Computed values

At the r2SCAN+rVV10 level, a surface O atom (bonded to 4 Hf; 3.0 Å below the surface's top heavy atom; one of 6 alike) of hydroxylated monoclinic HfO2(-111), with 2.3 terminal OH, 2.3 bridging OH and 2.3 H2O per nm² shows a length of the shortest oxygen–hafnium bond of 2.11 Å and a max. O-Hf bond distance of 2.23 Å.